Calculated properties

crystal & case & theory & remark & result \\
\hline
interstitial oxygen in amorphous gallium zinc oxide (Ga:Zn = 1:2) & site with a peroxide configuration at q = 0, O–Ga = 1.90 Å and O–Zn = 2.08 Å on one O, O–Zn = 1.92 and 1.98 Å on the other, EF at the CBM, referenced to ½O2 & DD-PBE0 & a learned potential made the glass; not checked against measurements, and a related check on crystals missed; one site in one model & defect formation energy, q = 0 0.38 eV; defect formation energy, q = -2 -2.73 eV \\
interstitial H near the interface of amorphous HfO2 on amorphous In2O3 & 1.7 Å into the amorphous In2O3 from interface 2, bonded to 1 O at charge +1, bonded to 2 In at charge -1, Fermi level at the VBM of amorphous In2O3, against H2 molecules & HISS & one site in one model; not checked against measurements & formation energy (q = +1) -4.37 eV; formation energy (q = -1) 4.54 eV \\
F at an interstitial site in amorphous In-Ga-Zn oxide (In:Ga:Zn = 1:4:1 at. ratio) & site where it relaxes to a fluoride ion in charge state -1, d(F–Ga) = 1.99, 2.29 Å, d(F–Zn) = 2.08 Å, EF = E_CBM, μ_F = ½E(F2) & DD-PBE0 & a learned potential made the glass; not checked against measurements; one site in one model & defect formation energy, q = -1 -4.34 eV \\
CH2CCH on Ni/Si-terminated NiSi(111) & - & rev-vdW-DF2 & this method missed its lab check & E_f (vs. CH4(g), H2(g)) 2.73 eV \\
CH3N(C)CH2 adsorbed on Ni-terminated δ-Ni2Si(100) (axes b < a < c) & - & RPBE//rev-vdW-DF2 & the same calculation in rev-vdW-DF2 missed its lab check & ΔEf (vs. CH4(g), NH3(g), H2(g)) 5.24 eV \\
Ta(NH3)Cl3 adsorbed on the nitrogen-terminated (10-11) face of epsilon-phase TaN & - & RPBE//rev-vdW-DF2 & the same calculation in rev-vdW-DF2 missed its lab check & formation energy relative to Ta(s), HCl(g), NH3(g) and H2(g) -4.92 eV \\
nitrogen-on-oxygen substitutional defect in amorphous indium-gallium-zinc oxide (In:Ga:Zn molar ratio of 2:3:1) & for EF at the conduction band minimum and ½N2 and ½O2 reservoirs, at the oxygen site formerly bound to gallium at 1.86 and 2.06 Å and indium at 2.20 and 2.23 Å & DD-PBE0 & a learned potential made the glass; not checked against measurements, and a related check on crystals missed; a single hole may be bound too weakly; one site in one model & defect formation energy, q = 0 4.87 eV \\
CH2CC_ads on molybdenum (321) & - & RPBE//rev-vdW-DF2 & the same calculation in rev-vdW-DF2 missed its lab check & E_f (vs. CH4(g), H2(g)) 3.10 eV \\
SiF3 adspecies on the Si termination of CoSi2(111) & - & RPBE//rev-vdW-DF2 & the same calculation in rev-vdW-DF2 missed its lab check & ΔEf (vs. HF(g), SiH4(g), H2(g)) -3.85 eV \\
interstitial N2 in a-InGaZnO with In:Ga:Zn = 1:2:1 & at a site beside a void where it rests at charge 0 as an N2 molecule, with N bonded to In at 2.53 Å, and N bonded to In at 2.50 Å, Fermi level at the conduction band minimum, against N2 gas & HSE06 (relaxed in HSE06) & a learned potential made the glass; not checked against measurements; without dispersion; one site in one model & defect formation energy, q = 0 0.96 eV \\
SiH3 on tetragonal MoSi2(112) with Si termination & - & optB88-vdW//rev-vdW-DF2 & the same calculation in rev-vdW-DF2 missed its lab check & E_f (vs. SiH4(g), H2(g)) -0.80 eV \\
self-trapped holes (a peroxide at charge +2) in amorphous In-Ga-Zn oxide (In:Ga:Zn = 1:1:2) & on atoms within a few Å of an O site at the top of the valence band, originally bonded to Ga at 1.82 Å, Zn at 1.90 Å, Zn at 2.03 Å, Zn at 2.22 Å, Fermi level at the conduction band minimum, against the perfect film & DFT-r2SCAN & a learned potential made the glass; not checked against measurements, and a related check on crystals missed; a single hole may be bound too weakly; one site in one model; includes a lasting rearrangement of the glass; the holes would rather be in the valence band & defect formation energy, q = +1 1.53 eV \\
Ir(CH2CHCH2)(CH2CHCH) adsorbed on Ir(111) & - & r²SCAN+rVV10//rev-vdW-DF2 & the same calculation in rev-vdW-DF2 missed its lab check & formation energy (reference species: Ir(s), CH4(g), H2(g)) 5.07 eV \\
CHCHCHC on tetragonal WSi2(112) with Si termination & - & RPBE//rev-vdW-DF2 & the same calculation in rev-vdW-DF2 missed its lab check & E_f (vs. CH4(g), H2(g)) 5.51 eV \\
adsorbed cyclo-C(CC)CHCHCCHCH on the (10-11) surface of ruthenium & - & r²SCAN+rVV10//rev-vdW-DF2 & the same calculation in rev-vdW-DF2 missed its lab check & E_f (vs. CH4(g), H2(g)) 8.16 eV \\
interstitial O in amorphous In-Ga-Zn oxide (In:Ga:Zn = 4:2:3) & at a site where it rests at charge 0 as a peroxide ion, with O bonded to Ga at 1.96 Å, In at 2.19 Å, and O bonded to In at 2.09 Å, Zn at 2.19 Å, In at 2.64 Å, Fermi level at the conduction band minimum, against ½O2 & DFT-HSE06 & a learned potential made the glass; not checked against measurements, and a related check on crystals missed; one site in one model & defect formation energy, q = 0 1.24 eV \\
Al(CH2CHCH2)(C2H5) on Al/Co-terminated CoAl(110) & - & r²SCAN+rVV10//rev-vdW-DF2 & the same calculation in rev-vdW-DF2 missed its lab check; the slab's lower magnetic state isn't used & formation energy (reference species: Al(s), CH4(g), H2(g)) 2.20 eV \\
O at an interstitial site in amorphous In-Ga-Zn oxide (In:Ga:Zn = 1:1:4 at. ratio) & at a site where it rests at charge 0 as a peroxide ion, with O bonded to Zn at 2.09 Å, Zn at 2.48 Å, In at 2.58 Å, and O bonded to Zn at 2.07 Å, In at 2.20 Å, In at 2.23 Å, Fermi level at the conduction band minimum, against ½O2 & DFT-HSE06 & a learned potential made the glass; not checked against measurements, and a related check on crystals missed; one site in one model & defect formation energy, q = 0 1.21 eV; defect formation energy, q = -2 -0.73 eV \\
CH3C(CH)C(CH2)CH2 adsorbed on Al-terminated RuAl(100) & - & r²SCAN+rVV10//rev-vdW-DF2 & the same calculation in rev-vdW-DF2 missed its lab check & E_f (vs. CH4(g), H2(g)) 5.95 eV \\
Zr(cyclo[CCHCHCHCH]) adsorbed on Si-terminated ZrSi2(021) (axes c < a < b) & - & r²SCAN+rVV10//rev-vdW-DF2 & the same calculation in rev-vdW-DF2 missed its lab check & formation energy (reference species: Zr(s), CH4(g), H2(g)) 4.19 eV \\
F_O in amorphous In-Zn oxide (In:Zn = 1:1) & site: O, original bonds: In 2.10/2.14/2.17/2.18 Å, Fermi level: CBM, reference states: ½F2 and ½O2 & DFT-HSE06 & a learned potential made the glass; not checked against measurements; one site in one model & defect formation energy, q = +1 -1.08 eV; defect formation energy, q = -1 1.40 eV \\
SiH3SiH2_ads on nickel (111) & - & r²SCAN+rVV10//rev-vdW-DF2 & the same calculation in rev-vdW-DF2 missed its lab check; some starts fell apart, so it may be short-lived & E_f (vs. SiH4(g), H2(g)) -1.99 eV \\
one added water molecule (whole or as two hydroxyls) in amorphous In-Ga oxide (In:Ga = 3:1) & at a site beside a void where it rests at charge 0 as two hydroxyls, with O bonded to Ga at 1.85 Å, In at 2.14 Å, and O bonded to In at 2.13 Å, In at 2.63 Å, Fermi level at the conduction band minimum, against water vapour & DFT-r2SCAN & a learned potential made the glass; not checked against measurements, and a related check on crystals missed; without dispersion; one site in one model & defect formation energy, q = 0 -1.19 eV \\
RhCl on the (211) surface of rhodium precovered with 5.6 CO species per nm² & surface cell area 1.07 nm² & rev-vdW-DF2 & this method missed its lab check on clean surfaces & formation energy (reference species: Rh(s), HCl(g), H2(g)) -0.75 eV; change in adsorption energy relative to the clean surface (positive = weaker binding) 0.42 eV \\